Computed values

cubic rocksalt (B1) Zn0.67Mg0.33O doped with tin on 2.08% of the cation sites, charge-balanced by vacancies on 2.08% of the cation sites, zero external stress, random alloy modelled by one Zn30Mg16SnO48 SQS
functional: r2SCAN+rVV10
effective coordination of Zn atoms: 5.9
average bond distance of Zn to its bonded neighbors: 2.125 Å
effective coordination of Mg atoms: 5.9
average bond distance of Mg to its bonded neighbors: 2.101 Å
effective coordination of Sn atoms: 5.9
average bond distance of Sn to its bonded neighbors: 2.058 Å

wurtzite ZnO containing 25 at.% calcium relative to total cations, (0001) film, +1% biaxial strain, one Zn36Ca12O48 SQS
functional: r2SCAN+rVV10
effective coordination of Zn atoms: 4.0
average bond distance of Zn to its bonded neighbors: 1.984 Å
effective coordination of Ca atoms: 4.2
average bond distance of Ca to its bonded neighbors: 2.232 Å
effective coordination of O atoms: 3.7
average bond distance of O to its bonded neighbors: 2.018 Å

Zn-doped m-Hf0.5Zr0.5O2 (P21/c), 6.25 cat% Zn, with 3.12% compensating O vacancies, zero external stress, random alloy modelled by one Hf15Zr15Zn2O62 SQS
functional: r2SCAN+rVV10
effective coordination of Zn atoms: 5.1
average bond distance of Zn to its bonded neighbors: 2.073 Å
effective coordination of Hf atoms: 6.6
average bond distance of Hf to its bonded neighbors: 2.124 Å
effective coordination of Zr atoms: 6.5
average bond distance of Zr to its bonded neighbors: 2.130 Å

Zn-doped m-ZrO2 (P21/c), 6.25 cat% Zn, with 3.12% compensating O vacancies, zero external stress, random alloy modelled by one Zr30Zn2O62 SQS
functional: r2SCAN+rVV10
effective coordination of Zn atoms: 5.2
average bond distance of Zn to its bonded neighbors: 2.075 Å
effective coordination of Zr atoms: 6.6
average bond distance of Zr to its bonded neighbors: 2.135 Å
effective coordination of O atoms: 3.4
average bond distance of O to its bonded neighbors: 2.133 Å

wurtzite ZnO containing 41.7 at.% magnesium relative to total cations, zero external stress, random alloy modelled by one Zn28Mg20O48 SQS
functional: r2SCAN+rVV10
effective coordination of Zn atoms: 4.0
average bond distance of Zn to its bonded neighbors: 1.972 Å
effective coordination of Mg atoms: 4.0
average bond distance of Mg to its bonded neighbors: 1.962 Å
effective coordination of O atoms: 4.0
average bond distance of O to its bonded neighbors: 1.968 Å

zinc blende ZnO with Na on 25% of the cation sites and Ga on 25% of the cation sites, stress-free, one quasi-random Zn24Na12Ga12O48 cell
functional: r2SCAN+rVV10
effective coordination of Zn atoms: 3.7
average bond distance of Zn to its bonded neighbors: 1.959 Å
effective coordination of Ga atoms: 3.9
average bond distance of Ga to its bonded neighbors: 1.862 Å
effective coordination of Na atoms: 3.9
average bond distance of Na to its bonded neighbors: 2.189 Å

layered hexagonal (held flat) ZnO, clamped to the wurtzite phase's (0001) plane at 0% biaxial strain
functional: r2SCAN+rVV10
effective coordination of Zn atoms: 3.1
average bond distance of Zn to its bonded neighbors: 1.872 Å
effective coordination of O atoms: 3.1
average bond distance of O to its bonded neighbors: 1.872 Å

wurtzite ZnO with Mg on 50% of the cation sites, stress-free, one quasi-random Zn24Mg24O48 cell
functional: r2SCAN+rVV10
effective coordination of Zn atoms: 4.0
average bond distance of Zn to its bonded neighbors: 1.974 Å
effective coordination of Mg atoms: 4.0
average bond distance of Mg to its bonded neighbors: 1.963 Å
effective coordination of O atoms: 4.0
average bond distance of O to its bonded neighbors: 1.968 Å

ZrO2 + 9.38 at.% Zn (cation basis), orthorhombic Pbca, antipolar, with 4.69% of O sites empty to balance the dopant charge, zero external stress, random alloy modelled by one Zr29Zn3O61 SQS
functional: r2SCAN+rVV10
effective coordination of Zn atoms: 4.9
average bond distance of Zn to its bonded neighbors: 2.072 Å
effective coordination of Zr atoms: 6.6
average bond distance of Zr to its bonded neighbors: 2.140 Å
effective coordination of O atoms: 3.4
average bond distance of O to its bonded neighbors: 2.135 Å

wurtzite ZnO containing 25 at.% beryllium relative to total cations, (0001) film, +3% biaxial strain, one Zn36Be12O48 SQS
functional: r2SCAN+rVV10
effective coordination of Zn atoms: 4.0
average bond distance of Zn to its bonded neighbors: 1.981 Å
effective coordination of Be atoms: 3.9
average bond distance of Be to its bonded neighbors: 1.705 Å
effective coordination of O atoms: 3.4
average bond distance of O to its bonded neighbors: 1.866 Å

wurtzite ZnO containing 8.33 at.% beryllium relative to total cations, (0001) film, 0% biaxial strain, one Zn44Be4O48 SQS
functional: r2SCAN+rVV10
effective coordination of Zn atoms: 4.0
average bond distance of Zn to its bonded neighbors: 1.964 Å
effective coordination of Be atoms: 4.0
average bond distance of Be to its bonded neighbors: 1.689 Å
effective coordination of O atoms: 3.8
average bond distance of O to its bonded neighbors: 1.921 Å

layered hexagonal (held flat) ZnO with Mg on 16.7% of the cation sites, clamped to the wurtzite phase's (0001) plane at +2% biaxial strain, one quasi-random Zn40Mg8O48 cell
functional: r2SCAN+rVV10
effective coordination of Zn atoms: 3.6
average bond distance of Zn to its bonded neighbors: 1.933 Å
effective coordination of Mg atoms: 4.2
average bond distance of Mg to its bonded neighbors: 1.962 Å
effective coordination of O atoms: 3.7
average bond distance of O to its bonded neighbors: 1.938 Å

Li-Ga co-doped wurtzite ZnO with 8.33% Li and 8.33% Ga on the cation sites, zero external stress, random alloy modelled by one Zn40Li4Ga4O48 SQS
functional: r2SCAN+rVV10
effective coordination of Zn atoms: 3.9
average bond distance of Zn to its bonded neighbors: 1.961 Å
effective coordination of Li atoms: 4.0
average bond distance of Li to its bonded neighbors: 1.956 Å
effective coordination of Ga atoms: 4.0
average bond distance of Ga to its bonded neighbors: 1.865 Å

polar orthorhombic (Pca21) Hf0.5Zr0.5O2 with Zn on 3.12% of the cation sites and compensating vacancies on 1.56% of the O sites, (001) film, 0% biaxial strain, one Zr16Hf15ZnO63 SQS
functional: r2SCAN+rVV10
effective coordination of Zn atoms: 5.0
average bond distance of Zn to its bonded neighbors: 2.086 Å
effective coordination of Hf atoms: 6.7
average bond distance of Hf to its bonded neighbors: 2.127 Å
effective coordination of Zr atoms: 6.7
average bond distance of Zr to its bonded neighbors: 2.143 Å

wurtzite ZnO with Mg on 33.3% of the cation sites, (0001) film at -3% biaxial strain, one quasi-random Zn32Mg16O48 cell
functional: r2SCAN+rVV10
effective coordination of Zn atoms: 4.0
average bond distance of Zn to its bonded neighbors: 1.952 Å
effective coordination of Mg atoms: 4.0
average bond distance of Mg to its bonded neighbors: 1.939 Å
effective coordination of O atoms: 4.0
average bond distance of O to its bonded neighbors: 1.948 Å

anatase TiO2 with 1 Zn_Ti + 1 Zn_i per 8 f.u., lowest in energy of the arrangements tried, cell shape and volume relaxed, space group P1
functional: r2SCAN+rVV10
remark: not checked against measurements
Zn-site ECoN: 5.3
max. O displacement from ideal site: 0.18 Å

wurtzite ZnO with Cd on 25% of the cation sites, (0001) film at +2% biaxial strain, one quasi-random Zn36Cd12O48 cell
functional: r2SCAN+rVV10
effective coordination of Zn atoms: 4.0
average bond distance of Zn to its bonded neighbors: 1.985 Å
effective coordination of Cd atoms: 4.0
average bond distance of Cd to its bonded neighbors: 2.192 Å
effective coordination of O atoms: 3.8
average bond distance of O to its bonded neighbors: 2.017 Å

Zn-Si co-doped wurtzite Al0.67Sc0.33N with 4.17% Zn and 4.17% Si on the cation sites, zero external stress, random alloy modelled by one Al28Sc16Si2Zn2N48 SQS
functional: r2SCAN+rVV10
effective coordination of Zn atoms: 3.9
average bond distance of Zn to its bonded neighbors: 2.030 Å
effective coordination of N atoms: 3.7
average bond distance of N to its bonded neighbors: 1.939 Å

wurtzite ZnO containing 50 at.% beryllium relative to total cations, zero external stress, random alloy modelled by one Zn24Be24O48 SQS
functional: r2SCAN+rVV10
effective coordination of Zn atoms: 4.0
average bond distance of Zn to its bonded neighbors: 1.941 Å
effective coordination of Be atoms: 3.9
average bond distance of Be to its bonded neighbors: 1.680 Å
effective coordination of O atoms: 3.3
average bond distance of O to its bonded neighbors: 1.756 Å

Li-Sc co-doped wurtzite ZnO with 16.7% Li and 16.7% Sc on the cation sites, zero external stress, random alloy modelled by one Zn32Li8Sc8O48 SQS
functional: r2SCAN+rVV10
effective coordination of Zn atoms: 3.9
average bond distance of Zn to its bonded neighbors: 1.965 Å
effective coordination of Li atoms: 3.8
average bond distance of Li to its bonded neighbors: 1.957 Å
effective coordination of Sc atoms: 4.2
average bond distance of Sc to its bonded neighbors: 2.012 Å

zinc blende ZnO with Cd on 4.17% of the cation sites, stress-free, one quasi-random Zn46Cd2O48 cell
functional: r2SCAN+rVV10
effective coordination of Zn atoms: 4.0
average bond distance of Zn to its bonded neighbors: 1.967 Å
effective coordination of Cd atoms: 4.0
average bond distance of Cd to its bonded neighbors: 2.163 Å
effective coordination of O atoms: 4.0
average bond distance of O to its bonded neighbors: 1.971 Å

Na-B co-doped wurtzite ZnO with 4.17% Na and 4.17% B on the cation sites, zero external stress, random alloy modelled by one Zn44Na2B2O48 SQS
functional: r2SCAN+rVV10
effective coordination of Zn atoms: 3.9
average bond distance of Zn to its bonded neighbors: 1.964 Å
effective coordination of Na atoms: 4.0
average bond distance of Na to its bonded neighbors: 2.177 Å
effective coordination of B atoms: 4.0
average bond distance of B to its bonded neighbors: 1.519 Å

wurtzite ZnO with Mg on 50% of the cation sites, (0001) film at -3% biaxial strain, one quasi-random Zn24Mg24O48 cell
functional: r2SCAN+rVV10
effective coordination of Zn atoms: 4.0
average bond distance of Zn to its bonded neighbors: 1.955 Å
effective coordination of Mg atoms: 4.0
average bond distance of Mg to its bonded neighbors: 1.941 Å
effective coordination of O atoms: 4.0
average bond distance of O to its bonded neighbors: 1.948 Å

Zn/W co-doped tetragonal ZrO2 (P42/nmc) with 3.12% Zn and 3.12% W on the cation sites, zero external stress, random alloy modelled by one Zr30ZnWO64 SQS
functional: r2SCAN+rVV10
effective coordination of Zn atoms: 4.4
average bond distance of Zn to its bonded neighbors: 2.040 Å
effective coordination of Zr atoms: 6.5
average bond distance of Zr to its bonded neighbors: 2.144 Å
effective coordination of W atoms: 5.1
average bond distance of W to its bonded neighbors: 1.879 Å